With HSE06+D3, we obtain for orthorhombic AgAlP2S6 (Pbca) a theoretical smallest direct band-gap energy Eg,dir of 3.50 eV, a ρ of 2.99 g cm⁻³ and a formation energy with respect to competing phases of 38 meV atom⁻¹.
With Boltzmann equation in PET-MAD, on a structure that the potential relaxed and DFT didn't, we obtain for tetragonal Zn3P2 (temperature: 300) a MLIP-BTE fraction of phonon thermal conductivity arising from intermode tunneling at room temperature of 55.49 %, a four-phonon scattering fraction for heat-carrying phonons at room temperature (BTE, MLIP) of 21.2 %, a MLIP-BTE mean free path Λ50 at 50% thermal conductivity accumulation at room temperature of 1.2 nm, a κph(300 K) along a from Boltzmann transport with a machine-learned force field of 0.83 W/m-K, a MLIP-BTE κl ∥ b at room temperature of 0.83 W/m-K and a c-axis κ_lat at room temperature from Boltzmann transport with a machine-learned force field of 0.61 W/m-K.
Calculations on monoclinic RbTe2O6 (C2/m) with HSE06 yield a theoretical smallest direct band-gap energy Eg,dir of 2.56 eV.
With r²SCAN, we obtain for monoclinic SrCr2O7 (P2_1/c) (no spin) a ρ of 2.59 g cm⁻³ and a cohesion energy of 5.04 eV/atom.
With HSE06, we obtain for orthorhombic ordered AuIn0.5Al0.5Te2 (I222) a theoretical smallest direct band-gap energy Eg,dir of 1.60 eV.
Calculations on tetragonal CsNi2P2 (I4/mmm) with r2SCAN, from the Fermi surface yield an average unscreened plasma frequency of 4.69 eV.
With r2SCAN+rVV10, we obtain for tetragonal NaAgGa2Te4 (I-42m) a modulus of rigidity (G) of 9 GPa and a modulus of elasticity of 25 GPa.
With r2SCAN with independent particles and HSE06's gap, at 589 nm, we obtain for triclinic HgTi2O5 (P-1) (gap: HSE06, wavelength: 589, thickness: 500) a refractive index n at 589 nm (below the direct band gap) of 2.29 and a birefringence Δn at 589 nm for a photon energy below the direct gap of 0.277.
Experiment gives OsS2 (pyrite, Pa-3) an optical gap of 2.0 eV (polycrystal). With HSE06, we obtain for orthorhombic OsS2 (Pnnm) a theoretical E_gap of 0.84 eV.
Calculations on hexagonal LiPd2Be13B2 (P-6m2) with r²SCAN yield a formation energy per atom of -0.19 eV/atom.
Calculations on trigonal Bi4MgS7 (P-3m1) with r2SCAN+rVV10 yield an average volume per atom of 24.8 Å³/atom.
With DD-RSH-CAM with spin-orbit coupling, we obtain for rhombohedral ordered CdGeTe1.5Se0.5 (R3m) a theoretical bandgap difference (lowest direct − fundamental, DD-RSH-CAM) of 0.08 eV.
Calculations on Zr2O3S (Pcca) with r²SCAN yield a formation energy per atom of -3.23 eV/atom.
In the lab, SnO2 (P42/mnm) shows a thermal conductivity of 55 W/(m K) (rutile, in the basal plane). Calculations on cassiterite (SnO2) (temperature: 300, grain: 20) with r²SCAN yield a largest principal value of the r2SCAN BTE lattice thermal conductivity tensor at room temperature of 59.88 W/m-K, a Tr(κL)/3 of the isotopically pure material at room temperature (BTE, r2SCAN functional) of 48.75 W/m-K, a four-phonon (4ph) share of scattering among the phonons responsible for heat transport at room temperature from the Peierls–Boltzmann equation in r2SCAN of 3.8 %, a MFP below which phonons contribute 50% of κ_lat at room temperature (r²SCAN, BTE) of 80.5 nm, a BTE-calculated LTC along the a axis at room temperature using r2SCAN of 39.24 W/m-K and a lattice thermal conductivity along the b axis at room temperature (BTE, r2SCAN) of 39.24 W/m-K.
With r²SCAN, we obtain for monoclinic LaNF (C2/m) a high-frequency dielectric constant ε∞ (r2SCAN) of 4.61.
With r²SCAN, we obtain for GaAl3Te6 (Pm) a theoretical smallest direct band-gap energy Eg,dir of 1.06 eV and a theoretical SOC-corrected band gap of 0.90 eV.